Simulation summary

compound  symmetry  system  method  remark  surface energy [J/m2]
Ba4In2Te2Se5  P4/mbm  (100) surface  r2SCAN+rVV10  -  0.53
YMg₂Pt  Cmcm, #63  (010) face  DFT (r2SCAN)  -  0.98
famatinite Cu3SbS4  I-42m  (111) surface  DFT (r2SCAN)  -  0.34
Hf₅N₄  R-3m, #166  (10-14) face  DFT (r2SCAN)  -  2.10
Er₂(SeO₃)₃  P-1, #2  (211) face  DFT (r2SCAN)  -  0.44
LiZnAs  P4/nmm  (101) surface  DFT (r2SCAN)  -  0.44
MgHgSn2P4  I-4  (103) surface  r2SCAN+rVV10  may be polar  0.85
cubic antiperovskite Ca₃AsN  -  (211) face  DFT (r2SCAN)  -  1.11
Ho2RhGe2  C2/m  (20-1) surface  DFT (r2SCAN)  -  1.06
PrRhIn₂  Cmcm, #63  (112) face  DFT (r2SCAN)  -  0.99
Na₄Bi₂O₅  P-1, #2  (100) face  DFT (r2SCAN)  -  0.39
BaW₂O₆  Cmcm, #63  (100) face  DFT (r2SCAN)  -  1.14
PtICl  R-3m, #166  (11-23) face  r2SCAN+rVV10  -  0.15
KSb2Se4  P-1  (10-1) surface  r2SCAN+rVV10  -  0.24
Ti₃Zn₂N  P4₁32, #213  (221) face  r2SCAN+rVV10  -  2.32
Hf₄NbN₅  I4/m, #87  (310) face  DFT (r2SCAN)  -  1.61
Li₂CdZnP₂  R3m, #160  (01-12) face  DFT (r2SCAN)  may be polar  0.66
Sb₁₆Te₃  R-3m, #166  (0001) face  r2SCAN+rVV10  -  0.21
Nb2Te  P21/m  (001) surface  r2SCAN+D4  -  0.38
CuAuInAlTe₄  I-4, #82  (110) face  r2SCAN+rVV10  -  0.70
TiAs  P6₃/mmc, #194  (10-10) face  DFT (r2SCAN)  -  1.16
Ga16Mo7SeO48  Fmmm  (010) surface  DFT (r2SCAN)  -  0.78
Zr₄BN₃  Cmcm, #63  (101) face  DFT (r2SCAN)  -  1.75
MoNi3  Pmmn  (100) surface, no spin  r2SCAN+rVV10  -  2.85
cubic BaCeO₃  -  (110) face  r2SCAN+rVV10  may be polar  2.48
YHgIn  P-62m  (10-11) surface  DFT (r2SCAN)  -  1.03
La₁₃Ga₂  P-1, #2  (023) face  DFT (r2SCAN)  -  0.71
ZrGe  Pnma  (210) surface  r2SCAN+rVV10  -  1.44
TaRu3  Pm-3m  (221) surface  DFT (r2SCAN)  -  2.78
Mg₆GaSn₂  P-62m, #189  (21-31) face  DFT (r2SCAN)  -  0.72
Ba15PbO4F24  Cm  (24-1) surface  DFT (r2SCAN)  -  0.36
MgCoAl₄  Cmcm, #63  (112) face  DFT (r2SCAN)  -  1.23